* a single H adatom on W(100): transition-state theory on PBEsol with r2SCAN+rVV10's prefactor (remark: the same calculation in r2SCAN+rVV10 missed its lab check on barriers) hopping rate per path in the second easiest direction at 25 °C 130000 s⁻¹, hopping rate per path in the second easiest direction at 100 °C 6e+06 s⁻¹, hopping rate per path in the second easiest direction at 250 °C 5e+08 s⁻¹, hopping rate per path in the second easiest direction at 400 °C 6e+09 s⁻¹
* a single Rh adatom on bare GaAs(110): transition-state theory on rev-vdW-DF2 with r2SCAN+rVV10's prefactor (remark: the same calculation in r2SCAN+rVV10 missed its lab check on barriers; it lies within the top layers, so is no ordinary adatom; the saddle lies beneath the surface) hopping rate per path in the second easiest direction at 25 °C 1.5e-06 s⁻¹, hopping rate per path in the second easiest direction at 100 °C 0.0063 s⁻¹, hopping rate per path in the second easiest direction at 250 °C 85 s⁻¹, hopping rate per path in the second easiest direction at 400 °C 17000 s⁻¹
* single Bi adatom on clean NiAl(110): transition-state theory on r2SCAN+rVV10 (remark: this method missed its lab check on barriers) hopping rate per path in the second easiest direction at 25 °C 320 s⁻¹, hopping rate per path in the second easiest direction at 100 °C 27000 s⁻¹, hopping rate per path in the second easiest direction at 250 °C 4.2e+06 s⁻¹, hopping rate per path in the second easiest direction at 400 °C 7e+07 s⁻¹
* single gold atom on the (100) face of molybdenum: transition-state theory on RPBE with PBEsol's prefactor (remark: the same calculation in r2SCAN+rVV10 missed its lab check on barriers) hopping rate per path in the second easiest direction at 25 °C 430000 s⁻¹, hopping rate per path in the second easiest direction at 100 °C 9e+06 s⁻¹, hopping rate per path in the second easiest direction at 250 °C 2.8e+08 s⁻¹, hopping rate per path in the second easiest direction at 400 °C 1.9e+09 s⁻¹